{"formula": "SrNi2Ge2", "sg": "I4/mmm", "case": "(100) surface, 6.2 Å film", "xc": "PBEsol", "surface energy [J m⁻²]": 1.18}
{"formula": "As2S3", "case": "neutral vacant As site (Va_{As}) (site 3 of 4) in a sheet, 20-atom cell, S-rich growth conditions", "xc": "vdW-DF-cx", "remark": "doubtful: it includes the strain energy of another functional's geometry", "defect formation energy [eV]": 0.99}